orthorhombic Mg$_3$ZnSeS$_2$Te in Pmm2 was studied in r²SCAN, where its CBM effective mass equals 0.25 m_e. Within TASK, Al6PAs5 in C2 is found to have a CBM effective mass of 0.30 m_e. Within HSEsol, a sheet of CaCdI4 in C2/m (2 layers) (remark: doubtful) is found to have a CBM effective mass of 0.43 m_e. Within r²SCAN, tetragonal CsAuH$_3$ in I4/mmm (remark: doubtful) is found to have a CBM effective mass of 0.41 m_e.